Simulation summary

Ti-Al-Sn compound Ti5Al2Sn (I4/mmm) | r2SCAN | total magnetic moment per atom: 0.00 μB/atom